First-principles data

| Crystal | Space group | Case | Theory | Calculated direct band gap [eV] | experiment |
|---|---|---|---|---|---|
| LiO8V3 | P21/m | - | HSE06+D3 | 3.43 | - |
| BiS2Tl | R-3m | lattice parameters and atomic positions from r2SCAN+rVV10 | r²SCAN0 | 1.57 | band gap 0.4 eV |